Q: What does optB86b-vdW give for Ti2TaCo6Al3 [Pmm2] (+1.5% biaxial strain in the (001) plane)?
A: The mean density of states in a window of roughly ±0.4 eV centred on E_F is 0.761 states/eV per atom, the spin polarisation of the electronic states near the Fermi level is 0.31 % and the maximum local spin moment is 0.242 Bohr magnetons.

Task: estimate the PBE result for Ba3ZrRu2O9 [P-3m1].
Answer: mean density of states in a window of roughly ±0.4 eV centred on E_F 0.284 states/eV per atom, spin polarisation of the electronic states near the Fermi level -31.24 %, Hill-averaged shear modulus G_H 90.91 GPa, isotropic Young's modulus in the Voigt–Reuss–Hill (VRH) scheme 229.4 GPa, stiffness matrix element C11 278.5 GPa and stiffness matrix element C12 98.58 GPa

Q: What does PBE+D3(BJ) give for monoclinic Ta2WMoS8 [Cm, No. 8] ((001)-plane biaxial strain: +1.6%)?
A: The mean density of states in a window of roughly ±0.4 eV centred on E_F is 0.411 states/eV per atom, the total energy per atom referenced to zero strain is 3.671 meV atom⁻¹ and the mean biaxial stress (tension positive) is 1.992 GPa.

Task: estimate the vdW-DF-C09 result for Fe7CoPdNi5 [P4mm] (-1.5% biaxial strain in the (001) plane).
Answer: mean density of states in a window of roughly ±0.4 eV centred on E_F 0.948 states/eV per atom, spin polarisation of the electronic states near the Fermi level -17.84 % and maximum local spin moment 2.582 Bohr magnetons